DFT results

Compound	Method	Shortest W-W contact [angstrom]
Σ49 (853)[-111] symmetric tilt grain boundary in bcc W	r²SCAN	2.52